{"compound": "rutile magnesium difluoride", "space_group": "P42/mnm, #136", "method": "first-order quasi-harmonic phonons in HSE06 (with r2SCAN's k-mesh correction)", "HSE06 minimum directional coefficient of thermal expansion α_min at room temperature [ppm/°C]": 9.6, "HSE06 maximum axial CTE magnitude at room temperature [ppm/°C]": 13.8}